DFT results

[HSE12] monoclinic Y2Ba2O5 (C2/m), (010) face, 8.5 Å film: CBM depth below vacuum = 0.82 eV
[r2SCAN+rVV10] tetragonal PtSnO4 (I4_1md), (110) face, 11.6 Å film: IP = 6.97 eV
[DFT (PBEsol)] cubic AlPd (P2_13), Ag dopant on a Pd site, 1 in 16 (remark: doubtful): substitutional energy = 1.32 eV
[rVV10] cubic Al12Cr (Im-3), (001) face, 11.2 Å film (remark: doubtful: it includes the strain energy of another functional's geometry): surface energy per unit area = 1.26 J/m2
[MS-B86bl] orthorhombic YB2C (Pbam), (100) face, 10.0 Å film: average DOS within approximately ±0.2 eV of the Fermi level = 0.201 states/eV per atom
[DFT (r2SCAN)] rhombohedral Al9CaSr2 (R-3m), Y dopant on a Sr site, 1 in 8: average DOS within approximately ±0.4 eV of the Fermi level = 0.386 states/eV per atom
[DFT (LDA)] rhombohedral Sc3S2 (R-3m), (11-20) face, 7.1 Å film (remark: doubtful: it includes the strain energy of another functional's geometry): surface energy per unit area = 1.44 J/m2
[evGW0@r2SCAN] thortveitite-type indium digermanate, Ca dopant on an In site, 1 in 6: calculated energy of the lowest unoccupied state relative to the highest occupied state = 2.315 eV
[DFT (r2SCAN)] trigonal Sn6Cu3Au2Co (P3m1), neutral Cu vacancy (next to 1 Au, 1 Cu and 6 Sn), 36-atom cell: average displacement of first-nearest-neighbor atoms away from the defect site = -0.081 Å, greatest distance moved by any host atom = 0.126 Å
[DFT (PBEsol)] trigonal Ga2Pd3Hf (P-3m1), neutral Pd vacancy (next to 7 Ga, 1 Hf and 6 Pd), 36-atom cell, from the pure elements: formation energy = 1.40 eV
[HISS] orthorhombic Zn6Ni (Cmcm), Cd dopant on a Zn site (next to 2 Ni and 7 Zn), 1 in 24: average DOS within approximately ±0.4 eV of the Fermi level = 0.195 states/eV per atom
[hybrid DFT (HSE06)] orthorhombic Au2InKI4 (I222): calculated band gap = 3.25 eV
[SCAN+rVV10] triclinic Pb7S2Te5 (P-1), Ga dopant on a Pb site (next to 3 S and 3 Te), 1 in 14 (remark: doubtful: it includes the strain energy of another functional's geometry): substitutional energy = 0.88 eV
[DFT (PBEsol)] orthorhombic In4PAs3 (Pmn2_1), (010) face, 17.1 Å film: CBM depth below vacuum = 4.36 eV
[SevenNet-l3i5+D3(BJ) (machine-learned potential)] orthorhombic Ba2HgAsBi (Cmc2_1): cell volume per atom = 34.7 Å^3/atom
[WC] orthorhombic AuV2S4 (Imm2), (100) face, 4.7 Å film: electron work function = 4.91 eV